DFT results

crystal; case; method; remark; quadrupole coupling C_Q of ¹⁷O [MHz]
non-crystalline InGaZnO₄ formed by cooling at 3 kelvin per picosecond; "O atom (bonded to 1 In and 2 Ga; 3.84 Å from the defect) at an O vacancy holding two H (charge +2; as one H on metal and a hydroxyl; the missing O was bonded to 1 In, 1 Ga and 1 Zn; nearest metals In at 2.0 Å, Ga at 2.0 Å, Zn at 2.5 Å, Zn at 2.9 Å and Ga at 2.9 Å)"; HSE06 on r2SCAN geometries; "such values missed their lab check; a learned potential made the glass"; 3.63